Simulation summary

vdW-DF3-opt2 gives ReB3 (space group R-3m) an average volume per atom of 9.1 A^3/atom.
PBEsol predicts that CsInZrF₆ (space group C2) has a lowest optical phonon frequency at Γ (imaginary shown as negative) of -26.13 cm⁻¹, an orientationally averaged electronic relative permittivity εr,∞ of 2.326 and a polarization-averaged long-wavelength refractive index of 1.525.
PET-OMat-S (machine-learned potential) gives BaSiN₂ (space group I-42d) ((110)-plane biaxial strain: +0.8%) a lowest optical phonon frequency at Γ (imaginary shown as negative) of 89.85 cm⁻¹.
r2SCAN gives CsAgF₅ (space group C2/m) (in the unit cell of FrAgF₅) a lowest optical phonon frequency at Γ (imaginary shown as negative) of 45.53 cm⁻¹.